Crystal, Case, Theory, Remark, Minimum bond distance r_min(O–O) [Å], Longest O–O bond length [Å], Height above the topmost non-hydrogen atom of the adsorbate-free surface [Å]
"hydroxylated α-cristobalite SiO2(101) (single silanols, 4.9 OH/nm²)", "O atom (in C13H17O4Zr; bonded to 2 O) of the adsorbed product of the step O-Zr(MeCp)2(OMe)* + O3 → O-Zr(MeCp)(OMe)(MeCpO3)* (earlier: Zr(MeCp)2Me(OMe) binds at O-H and loses Me as CH4), coverage 0.61 × 10¹⁴ cm⁻²", r2SCAN+rVV10, the product may have lower forms, 1.42, 1.47, 2.6